First-principles data

Formula & Symmetry & Case & Method & off-center displacement of Si [angstrom] \\
\hline
monoclinic ZrO2 & P21/c & Si on Zr's site, neutral, Si relaxed off the site & r²SCAN & 0.54 \\